Pb₂AuI₇ (P-1, triclinic), neutral iodine self-interstitial, supercell size: 30 atoms, reference: pure elements
functional: DFT-LDA
remark: doubtful: it includes the strain energy of another functional's geometry
defect formation energy: -0.18 eV

Pt5PdSe12 (C2/m), As substituting for Se (site 4 of 4), 1 in 24
functional: r2SCAN+D3(BJ)
lattice constant a: 6.435 Å
lattice constant b: 11.15 Å
lattice constant c: 10.93 Å
mean distance from the doped site to its 3 nearest neighbours: 2.473 Å
change in volume per atom: -1.579 %

TaBSe (R-3m), sheet, 2 layers
functional: HSE06+D3(BJ)
computed band gap: 0.00 eV

Ba₂NiF₆, film, in (0001) orientation,, ~9 Å thick, indexed on the ordered crystal's axes, outermost Ba replaced by Sr
functional: HSE
electron affinity: 0.77 eV